First-principles data

| Compound | System | Functional | Remark | Effective co-ordination number of cation layer 1, counting inwards from the face with positive bound polarisation charge | Effective co-ordination number of cation layer 2, counting inwards from the face with positive bound polarisation charge | Effective co-ordination number of cation layer 3, counting inwards from the face with positive bound polarisation charge | Effective co-ordination number of cation layer 4, counting inwards from the face with positive bound polarisation charge | Effective co-ordination number of cation layer 5, counting inwards from the face with positive bound polarisation charge | Effective co-ordination number of cation layer 6, counting inwards from the face with positive bound polarisation charge |
|---|---|---|---|---|---|---|---|---|---|
| a free-standing (0001) film of 6 cation layers cut from wurtzite (P63mc) GaN | 2×2 cell, with 4 × (NH2⁻ added on the positive face and H⁺ added on the negative face) per 35 Å² cell | r2SCAN+rVV10 | not checked against measurements | 4.0 | 4.0 | 4.0 | 4.0 | 4.0 | 4.0 |